First-principles data

Within r2SCAN, a near-interface V_N in a pseudomorphic Al0.5Ga0.5N/GaN(0001) heterostructure (N-polar (000-1) GaN/Al0.5Ga0.5N interface 2, 4.1 Å into the Al0.5Ga0.5N, site with 2 Al and 2 Ga bonds) (remark: one site in one model; shallow levels aren't counted) is found to have a stable charge across the gap of GaN of 1 e. Within HSE06, an osmium-on-aluminum substitution in α-Al2O3 (charge +1, spin 1, about C1 symmetry, nucleus: O with 3 Al at 1.85 to 2.00 Å and 1 Os at 1.99 Å, 1.99 Å from the atom with the most spin) (remark: not fully relaxed) is found to have a principal ¹⁷O hyperfine value (smallest in size) of 1.78 MHz, a principal ¹⁷O hyperfine value (middle in size) of 3.31 MHz, a principal ¹⁷O hyperfine value (largest in size) of -11.8 MHz and a core-polarization part of the isotropic ¹⁷O hyperfine coupling of 2.81 MHz. an As dangling bond (backed by one As, one Ga and one In) with added S near the interface of Al2O3 on As-terminated In0.5Ga0.5As(001) (0.9 Å into the In0.5Ga0.5As from interface 1, the upper As-terminated (001) face of In0.5Ga0.5As against Al2O3) was studied in TASK (remark: one site in one model; shallow levels aren't counted; a lower structure may be missing; the passivant also bonds to other atoms), where its stable charge across the gap of In0.5Ga0.5As equals -1 e. atomic hydrogen adsorbed on the Ir(111) surface at a cyclopentadienyl precoverage of 2.5 nm⁻² (cell cross-section 1.61 nm^2) was studied in rev-vdW-DF2 (remark: this method missed its lab check on clean surfaces), where its formation energy (against H2(g)) equals -0.47 eV. Within r2SCAN ΔSCF on r2SCAN+rVV10 geometries, an I atom (bonded to Zr of the surface; accepting an H bond from O) of reacted HI (split into I (on Zr) and H (on O)) on clean m-ZrO2(-111) (adsorbate coverage of 0.75 per nm²) (remark: its lab check passed, but had no case like this; other products may be lower) is found to have a core-level I 3d5/2 binding energy (from the vacuum level of the adsorbate-free surface, calibrated to one measured line) of 624.00 eV. A Ga atom (bonded to 5 O; 3.15 Å from the defect) at an O vacancy holding one H (charge -1; as H on metal; the missing O was bonded to 3 Ga; nearest metals Ga at 1.9 Å, Ga at 2.0 Å, Ga at 2.2 Å, Ga at 3.0 Å and Ga at 3.2 Å) in amorphous form of Ga2O3 was studied in r2SCAN (remark: such values missed their lab check; a learned potential made the glass; metals trap two of the electrons), where its quadrupole coupling C_Q of ⁷¹Ga equals 15.8 MHz and its field-gradient asymmetry η equals 0.43. the reaction Ru(hfac)2(CO)2* + O* → Ru(CF3C(O)CC(CF3)O)(hfac)(CO)2* + OH* on Ru(0001) precovered with 5.0 O per nm² (1.59 nm² cell, hfac: hexafluoroacetylacetonate) was studied in r2SCAN+rVV10//rev-vdW-DF2 (remark: the same calculation in rev-vdW-DF2 missed its lab check on clean surfaces' barriers), where its activation barrier from the separately adsorbed reactants equals 2.15 eV. an In vacancy close to the interface between Al2O3 and the In-terminated InP(001) surface (site 0.2 Å inside InP from interface 1, where the upper (001) face of InP, terminated by cations, meets Al2O3, with 3 O and 2 P nearest neighbours) was studied in HSE06 (remark: one site in one model; this method missed its lab check), where its isotropic P-31 hyperfine coupling of the atom with the most spin (charge state 0) equals 151.7 MHz. The reaction O-Ta(NtBu)(NEtMe)2* + H2O → O-Ta(NtBu)(NEtMe)(OH)* + HNEtMe (co-reactant's ligand exchange; following O-H* + Ta(NtBu)(NEtMe)3 → O-Ta(NtBu)(NEtMe)2* + HNEtMe; the grafted Ta is bonded to one O of the surface) on α-cristobalite SiO2(101) slab with 4.9 single Si–OH groups per square nanometer of surface (slab area 1.63 nm² per cell) was studied in HSE06-D3(BJ)//r2SCAN+rVV10 (remark: r2SCAN+rVV10 missed its lab check on barriers; a higher saddle may lie on the way; a lower path may exist; the path ends above the lowest product, and the step's own rise may be far lower; the reference surface relaxed to a lower form), where its overall barrier (largest rise from any state to a later one, desorption included) equals 0.92 eV. A C atom (in C6H19AlN3; bonded to 3 H and N; C-N 1.48 Å; one of 2 alike) of reacted Al(NMe2)3 (turned into C6H19AlN3 (with H from the slab, on O)) on OH/H-terminated Si(100)-(2×1) (one of each per dimer, all OH on the same side of the dimer row) (adsorbate coverage of 0.85 per nm²) was studied in r2SCAN ΔSCF on r2SCAN+rVV10 geometries (remark: its lab check passed, but had no case like this; the surface is metastable, as it has a lower form; other products may be lower), where its core-level C 1s binding energy (from the vacuum level of the adsorbate-free surface, calibrated to one measured line) equals 291.16 eV. An indium-on-gallium substitution complexed with a lithium-on-gallium substitution in wurtzite GaN (charge -1, spin 1/2, about Cs symmetry, nucleus: N with 4 Ga at 1.95 to 1.96 Å, 2.98 Å from the atom with the most spin, mean of 2 alike) was studied in HSE06, where its net p spin on the atom (in its PAW sphere) equals 0.033 electrons. Within r2SCAN, V_O–F complex near the a-HfO2/a-SiO2 interface (distance from interface 1 into the amorphous SiO2: 0.8 Å) (remark: one site in one model; a nearby site is lower; a lower state of another sort isn't counted; not checked against measurements) is found to have a binding energy (positive if bound) relative to interstitial F 4.8 Å into the amorphous SiO2 (Fermi level at the VBM of amorphous HfO2) of 4.44 eV. a near-interface oxygen vacancy in the HfO2/In-terminated InP(001) stack (0.3 Å into the amorphous HfO2 from interface 1, the upper cation-terminated (001) face of InP against HfO2, total charge +1, reaction: H in the O vacancy → the vacancy + H on a nearby anion) was studied in r2SCAN (remark: one path at one site in one model; only H's modes are counted; not checked against measurements), where its zero-point correction to the forward barrier (with hydrogen) equals -0.054 eV, its zero-point correction to the forward barrier (with deuterium) equals -0.038 eV, its zero-point correction to the reverse barrier (with hydrogen) equals -0.151 eV, its zero-point correction to the reverse barrier (with deuterium) equals -0.107 eV, its zero-point correction to the reaction energy (with hydrogen) equals 0.097 eV and its zero-point correction to the reaction energy (with deuterium) equals 0.069 eV. Within transition-state theory with Eckart tunneling on ωB97M-V//ωB97X-D3(BJ), the gas-phase protolysis Ti(N(CH3)2)3Cp + HI → Ti(N(CH3)2)3I + CpH (remark: this method missed its lab check on rates; a far lower saddle may exist) is found to have a log10 of the reaction probability per collision (100 °C, high-pressure limit) of -18.9, a log10 of the reaction probability per collision (200 °C, high-pressure limit) of -15.9, a log10 of the reaction probability per collision (300 °C, high-pressure limit) of -13.9 and a log10 of the reaction probability per collision (400 °C, high-pressure limit) of -12.6. Within r2SCAN, a nitrogen-on-carbon substitution complexed with a titanium-on-silicon substitution in 4H-SiC (most stable configuration of each charge state) (remark: not checked against measurements) is found to have a lowest principal value of the elastic dipole (positive if it expands the crystal) (charge 0) of -0.9 eV, a middle principal value of the elastic dipole (positive if it expands the crystal) (charge 0) of 7.3 eV and a highest principal value of the elastic dipole (positive if it expands the crystal) (charge 0) of 10.3 eV. Within HSE06, interstitial rhodium in zinc-blende GaAs (F-43m) (μ_tot(q = +1) = 2 μB, μ_tot(q = 0) = 1 μB) (remark: such values missed their lab check) is found to have a relaxation energy (charge +1, from the geometry of charge 0) of 0.23 eV, a Huang Rhys factor (charge +1, from the geometry of charge 0) of 20, an effective phonon energy (charge +1, along the +1/0 configuration coordinate) of 11 meV, a relaxation energy (charge 0, from the geometry of charge +1) of 0.15 eV, a Huang Rhys factor (charge 0, from the geometry of charge +1) of 14 and an effective phonon energy (charge 0, along the +1/0 configuration coordinate) of 9 meV.